PdNi5Al6 [C2/m], (001) surface, 18.4 Å film
functional: DFT (PBEsol)
electron work function: 4.78 eV